Computed values

Formula  Symmetry  Functional  Result  measured
Na$_{4}$AlSbO$_{6}$  C2  r2SCAN shifted to the HSE06 gap  static refractive index n(0) 1.71; high-frequency dielectric constant ε$_{∞}$ 2.93; n at 589 nm 1.73; long-wavelength Δn 0.042; birefringence (λ = 589 nm) 0.045; Abbe number 45  -
Cs3AsSe4  Pnma  r2SCAN+rVV10 shifted to the HSE06 gap  static refractive index n(0) 2.10; high-frequency dielectric constant ε$_{∞}$ 4.41; n at 589 nm 2.25; long-wavelength Δn 0.021; birefringence (λ = 589 nm) 0.050; photon energy hν at the 1 per micron onset of direct absorption 2.65 eV  -
calcium scandium selenide CaSc$_{2}$Se$_{4}$  Fd$\bar{3}$m  r2SCAN+rVV10 shifted to the HSE06 gap  static refractive index n(0) 2.45; high-frequency dielectric constant ε$_{∞}$ 5.98; n at 589 nm 2.65; photon energy hν at the 1 per micron onset of direct absorption 2.77 eV; calculated energy difference ΔE (absorption onset minus band gap) 0.16 eV; photon energy hν at the 10 per micron onset of direct absorption 3.19 eV  -
IrSbSe$_{4}$  C2/m  r2SCAN+rVV10 shifted to the HSE06 gap  static refractive index n(0) 3.69; high-frequency dielectric constant ε$_{∞}$ 13.7; n at 589 nm 4.27; long-wavelength Δn 0.497; birefringence (λ = 589 nm) 1.715; photon energy hν at the 1 per micron onset of direct absorption 1.15 eV  -
C$_{10}$H$_{12}$O$_{2}$  P$\bar{1}$  r2SCAN+rVV10 shifted to the HSE06 gap  static refractive index n(0) 1.63; high-frequency dielectric constant ε$_{∞}$ 2.65; n at 589 nm 1.65; long-wavelength Δn 0.161; birefringence (λ = 589 nm) 0.174; Abbe number 47  -
CH$_{3}$KO$_{4}$S  P2$_{1}$/c  r2SCAN+rVV10 shifted to the HSE06 gap  static refractive index n(0) 1.54; high-frequency dielectric constant ε$_{∞}$ 2.38; n at 589 nm 1.55; long-wavelength Δn 0.023; birefringence (λ = 589 nm) 0.023; Abbe number 85  -
KAmSiS$_{4}$  P2$_{1}$  r2SCAN+rVV10 shifted to the HSE06 gap  static refractive index n(0) 2.17; high-frequency dielectric constant ε$_{∞}$ 4.69; n at 589 nm 2.43; long-wavelength Δn 0.158; birefringence (λ = 589 nm) 0.391; photon energy hν at the 1 per micron onset of direct absorption 2.14 eV  -
BaSr$_{2}$(BO$_{3}$)$_{2}$  C2/m  r2SCAN shifted to the HSE06 gap  static refractive index n(0) 1.72; high-frequency dielectric constant ε$_{∞}$ 2.94; n at 589 nm 1.73; long-wavelength Δn 0.059; birefringence (λ = 589 nm) 0.061; Abbe number 55  -
Tl3SBr  C2/m  r2SCAN+rVV10 shifted to the HSE06 gap  static refractive index n(0) 2.93; high-frequency dielectric constant ε$_{∞}$ 8.60; n at 589 nm 3.57; long-wavelength Δn 0.286; birefringence (λ = 589 nm) 0.601; photon energy hν at the 1 per micron onset of direct absorption 1.54 eV  -
PbS  P63/mmc  r2SCAN+rVV10 shifted to the HSE06 gap  static refractive index n(0) 3.56; high-frequency dielectric constant ε$_{∞}$ 12.7; n at 589 nm 4.31; long-wavelength Δn 0.625; birefringence (λ = 589 nm) 0.232; photon energy hν at the 1 per micron onset of direct absorption 0.95 eV  PbS (Fm-3m): refractive index 4.01 (at 10000 nm); PbS (cubic, Fm-3m): electronic permittivity 17.2
Cu$_{2}$MnGeTe$_{4}$  I$\bar{4}$2m  r2SCAN+rVV10 shifted to the HSE06 gap  static refractive index n(0) 3.46; high-frequency dielectric constant ε$_{∞}$ 12.0; n at 589 nm 3.08; long-wavelength Δn 0.214; birefringence (λ = 589 nm) 0.175; photon energy hν at the 1 per micron onset of direct absorption 0.89 eV  -
ReSbO$_{6}$  P2$_{1}$/m  r2SCAN shifted to the HSE06 gap  static refractive index n(0) 2.49; high-frequency dielectric constant ε$_{∞}$ 6.21; n at 589 nm 2.70; long-wavelength Δn 0.057; birefringence (λ = 589 nm) 0.082; Abbe number 8.7  -